orthorhombic Y2Ni2Al [Immm] by AM05 → density of states within about 0.2 eV of the Fermi energy 0.725 states/eV per atom
cubic Zr4Co4Bi3Sb [P-43m] by PBE → K_0 124 GPa
TiWNi2 [P4/mmm], (110) surface, 3.7 Å film by PBEsol → density of states within about 0.2 eV of the Fermi energy 1.162 states/eV per atom, maximum atom-resolved spin moment 0.000 μ_B
cubic ordered Cs0.25K0.75Br [Im-3m] by SevenNet-l3i5 (machine-learned potential) → Voigt–Reuss–Hill shear modulus 6.66 GPa, Hill-averaged Young's modulus 17.41 GPa, maximum phonon frequency at Γ (simulation cell) 97.18 cm⁻¹, excess enthalpy over a mechanical mixture of Pm-3m KBr and Pm-3m CsBr 19.23 meV atom⁻¹, Poisson's ratio (Hill) 0.306, longitudinal acoustic velocity (polycrystalline average) 2.693 km/s
tetragonal Co2NiSi6 (100) [I4/mmm], 5.6-Å-thick slab by LDA (remark: doubtful: it includes the strain energy of another functional's geometry) → surface energy γ 1.97 J/m²
monoclinic ordered WSe0.5Te1.5 [Pm], nanosheet, 1-layer-thick film by PBE+D3(BJ) → cleaving energy 0.63 J/m²
orthorhombic TaNbVN3 [Amm2], neutral vanadium antisite on the Nb site, 30-atom supercell by r²SCAN → density of states within about 0.4 eV of the Fermi energy 0.131 states/eV per atom
tetragonal Pt3Fe [P4/mmm] by LDA → density of states within about 0.4 eV of the Fermi energy 1.021 states/eV per atom, maximum atom-resolved spin moment 3.049 μ_B [observed: Pt3Fe (phase not stated): ordered moment = 3.3 μB (for Fe)]